{"compound": "H2S adsorbed on a diamond (111) slab with each outermost C capped by one H", "system": "coverage 1.14 per nm², intact", "method": "r2SCAN+rVV10", "shortest nonbonded S···H distance between adsorbate S and surface H [Å]": 2.82, "largest S-H bond length change, adsorbed minus free molecule [Å]": 0.002}